DFT results

CdO (P42/mnm), (100) surface, 9.2 Å film by PBE+D3 (remark: doubtful: it includes the strain energy of another functional's geometry) → surface energy 0.8 J/m² [experiment: CdO (Fm-3m): mean surface energy = 0.5 J/m² (rough surface enthalpy from heat of dissolution of powder, heat of solution calorimetry)]
rhombohedral HgCdSSe (11-20) (R3m), d_slab = 4.2 Å by PET-OMat-S (machine-learned potential) → surface energy 0.2 J/m²
TaNbAsP (Pc), (010) surface, 14.5 Å film by PET-MAD-S 1.6 (machine-learned potential) → surface energy 1.9 J/m²
tetragonal ZnMg3O4 (1 1 0) (P4/mmm), d_slab = 10.6 Å by PBE+D3(BJ) (remark: doubtful: it includes the strain energy of another functional's geometry) → surface energy 1.3 J/m²
tetragonal HZO (HfZrO4) (I4_1/a), (1 1 0)-oriented surface, d_slab = 5.4 Å by LDA (remark: doubtful: it includes the strain energy of another functional's geometry) → surface energy 2.1 J/m²
trigonal TiNbN2 (11-20) (P3m1), d_slab = 4.8 Å by r2SCAN (remark: doubtful: it includes the strain energy of another functional's geometry) → surface energy 1.4 J/m²
rock salt lead selenide (0 0 1) (Fm-3m), d_slab = 9.3 Å by PBE (remark: doubtful: it includes the strain energy of another functional's geometry) → surface energy 0.2 J/m²
monoclinic CsGeBr2Cl (0 1 0) (Cm), d_slab = 16.0 Å by PBE+D3(BJ) → surface energy 0.2 J/m²
orthorhombic NiZrSi2 (1 0 0) (Pmn2_1), d_slab = 5.8 Å by PBE (remark: doubtful: it includes the strain energy of another functional's geometry) → surface energy 1.5 J/m²
cubic AlZr3 (1 1 1) (Pm-3m), d_slab = 5.1 Å by EAM (force field) → surface energy 1.2 J/m²
trigonal Ge5Si2C (11-20) (P3m1), d_slab = 3.8 Å by PET-OMAD-S (machine-learned potential) → surface energy 0.8 J/m²
cubic calcium chloride (CaCl2) (Fm-3m), (1 1 1)-oriented surface, d_slab = 7.6 Å by PBEsol → surface energy 0.2 J/m²
B1 lanthanum monoselenide (0 0 1), d_slab = 18.3 Å by PBE+D4 (remark: doubtful: it includes the strain energy of another functional's geometry) → surface energy 0.7 J/m²
tetragonal TiZrN2 (1 1 0) (P4/mmm), d_slab = 4.5 Å by PBE → surface energy 1.3 J/m²
AlCu (C2/m), (001) surface, 13.0 Å film by r2SCAN (remark: doubtful: it includes the strain energy of another functional's geometry) → surface energy 1.1 J/m²
rutile titanium dioxide (1 0 0) (P4_2/mnm), d_slab = 6.9 Å by r2SCAN (remark: doubtful: it includes the strain energy of another functional's geometry) → surface energy 1.1 J/m² [experiment: TiO2 (rutile, P42/mnm): mean surface energy = 2.2 J/m² (calorimetry)]
orthorhombic Ge2N2O (0 1 0) (Cmc2_1), d_slab = 11.6 Å by PBEsol → surface energy 1.6 J/m²
hexagonal AgAu (11-20) (P-6m2), d_slab = 5.9 Å by EAM (force field) → surface energy 1.1 J/m²
face-centered cubic palladium (0 0 1), d_slab = 11.7 Å by SevenNet-0 (machine-learned potential) → surface energy 1.2 J/m² [experiment: Pd (fcc, Fm-3m): mean surface energy = 2.1 J/m²]
trigonal Sn3C2Ge (11-20) (P3m1), d_slab = 7.5 Å by LDA (remark: doubtful: it includes the strain energy of another functional's geometry) → surface energy 1.0 J/m²
NiSi2P3 (Imm2), (100) surface, 10.5 Å film by PET-OMat-S (machine-learned potential) → surface energy 0.8 J/m²
orthorhombic Hg3Cd2SeTe4 (1 0 0) (Imm2), d_slab = 9.1 Å by PBE → surface energy 0.1 J/m²
orthorhombic perovskite calcium ruthenium trioxide (1 0 0), d_slab = 5.5 Å by r2SCAN → surface energy 1.4 J/m²
trigonal CoScTeSe (11-20) (P3m1), d_slab = 7.4 Å by BLYP (remark: doubtful: it includes the strain energy of another functional's geometry) → surface energy 0.2 J/m²